Calculations on the Sc2Pt3Si2 (010) surface (Pbam, orthorhombic) (t_film = 13.1 Å) with PET-MAD-S 1.6 (machine-learned potential) yield an E_surf of 1.9 J/m². With PBE, we obtain for the (110) surface of tetragonal zircon BiVO4 (I41/amd) (7.8 Å film) an E_surf of 0.5 J/m².